{"formula": "ordered Cd0.25Zn0.75O(0 1 0) surface", "sg": "No. 31", "case": "CdZnO-terminated, with O beneath", "xc": "r2SCAN", "surface energy σ [J/m²]": 1.00}
{"formula": "CuPSe(0 1 0) surface", "sg": "No. 62", "case": "CuPSe-terminated, with CuPSe beneath", "xc": "r2SCAN", "surface energy σ [J/m²]": 0.41}
{"formula": "Tl2Sn2S3 (thallium tin sulfide)", "sg": "No. 15", "case": "(1 1 0) face, Tl-terminated, with S beneath", "xc": "r²SCAN+rVV10", "surface energy σ [J/m²]": 0.29}
{"formula": "CoInTiS3 (cobalt indium titanium sulfide)", "sg": "No. 11", "case": "(1 0 -1) face, In-terminated, with S beneath", "xc": "r2SCAN", "surface energy σ [J/m²]": 0.11}
{"formula": "SmRu2B2 (samarium ruthenium boride)", "sg": "No. 70", "case": "(1 1 1) face, Sm-terminated, with B beneath", "xc": "r2SCAN", "surface energy σ [J/m²]": 1.85}
{"formula": "aluminium trichloride(0 0 1) surface", "sg": "No. 12", "case": "terminated by 3 Cl, with 2 Al beneath", "xc": "r²SCAN+rVV10", "surface energy σ [J/m²]": 0.11}
{"formula": "Co3Cr4(PO4)6", "sg": "P-1", "case": "(010) surface, ending in O (out of CrO3) over CrO2 (out of CrO3) and P", "xc": "r²SCAN+U", "surface energy σ [J/m²]": 1.00}
{"formula": "BaTaF7 (barium tantalum fluoride)", "sg": "No. 205", "case": "(1 0 0) face, F-terminated, with F, F (out of TaF), F, Ta (out of TaF) and F beneath", "xc": "r2SCAN", "surface energy σ [J/m²]": 0.46}
{"formula": "Ca2SiO4", "sg": "P21/c", "case": "(001) surface, ending in O over 2 Ca", "xc": "r2SCAN", "surface energy σ [J/m²]": 1.05}
{"formula": "lanthanum oxysulphate(0 0 1) surface", "sg": "No. 15", "case": "La-terminated, with O beneath", "xc": "r2SCAN", "surface energy σ [J/m²]": 0.86}
{"formula": "trititanium pentaoxide(2 0 -1) surface", "sg": "No. 12", "case": "O-terminated, with Ti2O2 beneath", "xc": "r²SCAN+U", "surface energy σ [J/m²]": 1.12}
{"formula": "B1 calcium monoselenide(2 1 0) surface", "case": "CaSe-terminated, with CaSe beneath", "xc": "r²SCAN+rVV10", "surface energy σ [J/m²]": 0.84}